At the HSE06 hybrid DFT level, D022 NbPd3 (I4/mmm) shows a DOS within ~0.4 eV of EF of 0.356 states/eV per atom.

According to DFT (PBEsol), TiNb2Mo3 (P4/mmm) has a computed band-gap energy of 0.0 eV.

At the DFT-LDA level, a lutetium substitutional on scandium (Lu_Sc) in a sheet of ScOBr (sublattice concentration 1/8) shows an ionization energy of 7.4 eV.

According to HSE06 hybrid DFT, a (100) slab of LuFe₄Ge₂ (about 10 Å thick, with tin in place of the outermost germanium) has a DOS within ~0.2 eV of EF of 0.452 states/eV per atom, a spin polarization near the Fermi level of -25.55 % and a largest atomic spin magnetic moment of 3.060 Bohr magnetons.

According to HISS+SOC, AgGaTe₂ (P2₁/c, no. 14) has a computed band-gap energy of 1.4 eV. When AgGaTe2 (chalcopyrite, I-42d) is measured, the band gap is 1.32 eV (direct).

At the r2SCAN meta-GGA level, EuFCl(100) surface (P4/nmm, no. 129) (slab thickness = 4.0 Å) shows an ionization energy of 3.2 eV.

According to MACE-MPA-0 (machine-learned potential), RuOsPO₅ (C2/c, no. 15) has a polycrystalline transverse sound velocity of 2.289 km s⁻¹ and a Debye temperature derived from elastic moduli of 339.9 K.

At the TASK level, a tin substitutional on antimony (Sn_Sb) in MgCuSb (Cmc2₁, no. 36) (sublattice concentration 1/8) shows a DOS within ~0.4 eV of EF of 0.104 states/eV per atom.

At the HSE06 hybrid DFT level, a neutral gallium-on-aluminum antisite defect (Ga_Al) (site 2 of 2) in Ga₂Al₃P₅ (I-4m2, no. 119) (cell size N_atoms = 50) shows an average nearest-neighbor outward relaxation at the defect site of 0.003 Å and a largest host-atom relaxation distance of 0.003 Å.

According to HSE12s, a neutral Ti vacancy in TiRh2Al (I4/mmm) (32-atom cell) has a DOS within ~0.4 eV of EF of 0.313 states/eV per atom.

At the r2SCAN meta-GGA level, an antimony substitutional on tin (Sb_Sn) (5-fold site) in SrRh₂Sn₂ (Cmme, no. 67) (sublattice concentration 1/12) shows a ΔE_sub of -0.3 eV.

According to DFT (PBEsol), the (10-10) surface of Mg2In7 (P-31m) (10.3 Å film) has a surface energy of 0.6 J/m2.